First-principles data

crystal	space group	functional	incompressibility [GPa]
Tl2MnTeO6	P-31c, No. 163	r²SCAN	28